TM gives triclinic La3Cs3Te2S4 (P1, No. 1) (remark: doubtful) an electron effective mass of 0.68 m0.
r²SCAN predicts that cubic AlNiCrTi (F-43m, No. 216) (under uniaxial strain of +1.2% in the [001] direction) has a density of 5.489 g/cm³, an average nearest-neighbor distance of 2.632 Å, a d_min(Ni–first shell) of 2.632 Å, a longest Ni bond length in the first coordination shell of 2.632 Å and an average strain perpendicular to the loading direction of -0.471 %.